Computed values

bare Ru(0001), band of the umbrella of CH3 bonded to Pt (the lower in wavenumber of 2 such; 2 modes per cell) at the reacting site after the step Pt(MeCp)Me3 → C9H15Pt* + H* (Pt(MeCp)Me3 dissociates at a C-H bond of the ring's methyl), 1.0 nm² cell by PBEsol (remark: such values missed their lab check in r2SCAN+rVV10; the product may have lower forms) -> intensity-weighted average harmonic wavenumber 1186 cm⁻¹
low-cristobalite SiO₂(101) (single-silanol coverage: 4.9 nm⁻²), gain peak (mostly the antisymmetric C-H stretch of CH3 bonded to N) in the infrared difference spectrum (after less before, reacting groups only, field normal to the surface, 20 cm-1 line width) of the step O-H* + Mo(NMe2)4 → O-Mo(NMe2)3* + HNMe2, 1.6 nm² per periodic cell by r²SCAN+rVV10 (remark: such values missed their lab check in r2SCAN+rVV10; the product may have lower forms) -> ν̃_harm 3102 cm⁻¹
H-terminated Si(100)-(2×1) (one H per dimer atom), band of the C-H stretch of CH2 bonded to C and N (the 4th highest in wavenumber of 4 such; one mode per cell) at the reacting site after the step Si-H* + Hf(NEt2)4 → Si-Hf(NEt2)3* + HNEt2, 1.2 nm² per periodic cell by rev-vdW-DF2 (remark: the product may have lower forms) -> ν̃_harm 2746 cm⁻¹
surface-hydroxylated α-Al₂O₃(11̄02) with both non-bridging (4.1 nm⁻²) and bridging (4.1 nm⁻²) OH, gain peak (mostly the bend of OH bonded to three Al; the 2nd highest in wavenumber of 3 such) in the infrared difference spectrum (after less before, reacting groups only, field normal to the surface, 20 cm-1 line width) of the step O-H* + HfCl4 → O-HfCl3* + HCl, 1.2 nm² per periodic cell by r²SCAN+rVV10 (remark: such values missed their lab check in r2SCAN+rVV10; the product may have lower forms) -> ν̃_harm 1212 cm⁻¹